r²SCAN+rVV10 gives a shorted capacitor of wurtzite Al0.67Sc0.33N (0001) between W(110) electrodes (10 cation planes thick, ordered alloy with zigzag chains of the rarer cation, bcc W strained to fit the film, abrupt single-domain model, planes counted from the interface that the polarization points away from) (remark: not checked against measurements) a N(E_F) in cation plane 7 of 0.00022 per eV per cation, a N(E_F) in cation plane 8 of 0.0011 per eV per cation, a N(E_F) in cation plane 9 of 0.0089 per eV per cation and a N(E_F) in cation plane 10 of 0.042 per eV per cation.
HSE06 on r²SCAN geometries predicts that an In atom (bonded to 6 O at 2.13 to 2.29 Å) in amorphous In-Ga-Zn oxide (In:Ga:Zn = 3:2:1) (defect-free, quenched sample 5) (remark: such values missed their lab check, which had only other elements; a learned potential made the glass) has a C_Q(¹¹⁵In) of -181 MHz.
PBE0-D3(BJ)/SMD//B3LYP-D4 predicts that the aqueous oxidation of the Si-Si bond of SiH(OH)-SiH2 in the ring SiH(OH)(SiH2)5 (a cluster model of amorphous silicon) by peracetic acid (3 additional explicit water molecules, 1 M etchant, stepwise oxidation) (remark: this method missed its lab check) has a ΔG of the reactant complex vs. separated reactants (25 °C) of 14.5 kJ mol⁻¹, a ΔG(INT) vs. separated reactants (adduct, 25 °C) of 66.1 kJ mol⁻¹, a relative Gibbs energy of TS2 at 25 °C (forming Si–O, breaking Si–Si and O–O, separated reactants = 0) of 70.9 kJ mol⁻¹ and a ΔG(separated reactants → product complex) at 25 °C of -481.9 kJ mol⁻¹.
DD-PBE0 on HSE06 geometries gives Ta on Sn's site next to Zn on Sn's site in rutile SnO2 (space group P42/mnm) (charge 0, spin 1/2, about Cs symmetry, nucleus: Sn with 6 O at 2.05 to 2.08 Å, 4.8 Å from the atom with the most spin, mean of 2 alike) (remark: the isotropic part lacks core polarization) an a_iso(¹¹⁹Sn) of 12.2 MHz and an anisotropic ¹¹⁹Sn hyperfine coupling constant b (A∥ = a + 2b) of -0.82 MHz.